Calculated properties

Task: estimate the LDA result for the (010) surface of lapieite (CuNiSbS3) (7.4 Å film).
Answer: valence band maximum below the vacuum level 5.28 eV

Q: What does PBEsol give for AgAlSiTe2Se2 [C2, #5]?
A: The average electron effective mass is 0.52 mₑ.

Task: estimate the r2SCAN result for InAl2N3 (indium aluminum nitride) [Imm2, #44].
Answer: computed smallest valence-to-conduction band gap at the same k-point 2.257 eV

Task: estimate the MS-B86bl result for the (10-10) surface of Y3PtAl3Si2 (yttrium platinum aluminum silicide) [P-62m, #189] (11.8 Å film) (remark: doubtful).
Answer: near-Fermi-level density of states (DOS, window half-width ≈ 0.2 eV) 0.290 states/eV per atom

Task: estimate the BEEF-vdW result for Rb2NaRuF6 (rubidium sodium ruthenium fluoride) [Fm-3m, #225] (remark: doubtful: it includes the strain energy of another functional's geometry).
Answer: formation energy from the elements -2.50 eV per atom

Q: What does HSE06 give for the (110) surface of Sc-Ag compound Sc2Ag3 [I4/mmm, #139] (9.8 Å film) (remark: doubtful: it includes the strain energy of another functional's geometry)?
A: The surface energy per unit area is 1.18 J/m2.

Task: estimate the SevenNet-l3i5 (machine-learned potential) result for Cu4Tl3InTe8 [C2].
Answer: volume per atom 32.0 Å³/atom

Q: What does HSE06 give for CrSb3Se6S2 [C2/m]?
A: The net spin moment is 0.22 μ_B/atom.

Task: estimate the HSE06 result for Sc6Al2O (scandium aluminum oxide) [Fm-3m, #225].
Answer: computed bandgap energy 0.00 eV

Task: estimate the r2SCAN+rVV10 result for a neutral zinc-site vacancy (V(Zn)) in Ni-Zn-Al compound Ni5ZnAl2 [Cmmm, #65] (32-atom cell).
Answer: near-Fermi-level density of states (DOS, window half-width ≈ 0.4 eV) 0.588 states/eV per atom

Task: estimate the r2SCAN result for the neutral hydrogen interstitial (H(i)) in LaIr4B4 (lanthanum iridium boride) [P4_2/n, #86] (36-atom cell).
Answer: maximum host-atom displacement 0.220 angstrom

Task: estimate the r2SCAN result for the (11-20) surface of ZnHfN2 (zinc hafnium nitride) [R-3m, #166] (5.0 Å film).
Answer: surface energy per unit area 1.67 J/m2

Task: estimate the r2SCAN+rVV10+SOC result for the (010) surface of Ti3Ru [Cmcm] (8.8 Å film).
Answer: electron work function 4.27 eV

Q: What does PBEsol give for the Mg-Sn-Bi compound Mg6Sn5Bi [Immm, #71]?
A: The volume per atom is 23.7 Å³/atom.

Task: estimate the PBEsol result for a neutral barium-site vacancy (V(Ba)) (14-fold site) in Ba4BiTeO [P2_1/m, #11] (28-atom cell).
Answer: near-Fermi-level density of states (DOS, window half-width ≈ 0.4 eV) 0.508 states/eV per atom

Q: What does r2SCAN give for the (010) surface of Zr3Ti2N5 [Immm] (4.4 Å film)?
A: The computed bandgap energy is 0.00 eV.

Task: estimate the HSE06 result for a gallium-on-cadmium substitution (Ga(Cd)) in CdSnP2 chalcopyrite (1 in 8).
Answer: computed widest gap in the density of states around E_F 0.932 eV and computed HOMO-LUMO gap 0.000 eV
As measured, undoped CdSnP2 (I-42d) has a band gap of 1.23 eV (77 K, direct, A transition, photoluminescence).

Task: estimate the TM result for the Pd-In compound PdIn [P2_13, #198] (remark: doubtful).
Answer: near-Fermi-level density of states (DOS, window half-width ≈ 0.2 eV) 0.292 states/eV per atom

Q: What does PET-OMAD-S (machine-learned potential) give for NbVInC (niobium vanadium indium carbide) [P-3m1, #164]?
A: The elastic modulus C44 is 95.42 GPa and the Poisson's ratio ν_H in the Hill approximation is 0.249.

Task: estimate the BLYP result for the (110) surface of Nb5Se4 [I4/m] (20.9 Å film).
Answer: electron work function 3.37 eV

Q: What does revTPSS give for Zr6B3N2 [C2/m]?
A: The near-Fermi-level density of states (DOS, window half-width ≈ 0.4 eV) is 0.446 states/eV per atom.

Q: What does PBEsol give for the Th2NSbO (100) surface [I-4m2, #119] (8.0 Å film)?
A: The surface energy per unit area is 1.41 J/m2.

Task: estimate the optB88-vdW result for a titanium-on-gold substitution (Ti(Au)) in L12 AuCu3 [Pm-3m, #221] (1 in 8) (remark: doubtful: it includes the strain energy of another functional's geometry).
Answer: substitution energy 0.15 eV

Task: estimate the HSE06 result for the CaYSe2F (100) surface [P4/nmm, #129] (7.9 Å film).
Answer: valence band maximum below the vacuum level 5.42 eV